Crystal  Space group  Theory  Remark  Formation energy per atom [eV per atom]
ordered Mg₀.₂Cd₀.₄Zn₀.₄O  R3m, No. 160  optB88-vdW  doubtful: it includes the strain energy of another functional's geometry  -1.68
intermetallic Pt₃Zn₃Sn₂  R3m, No. 160  PET-OMAD-S (machine-learned potential)  -  -0.20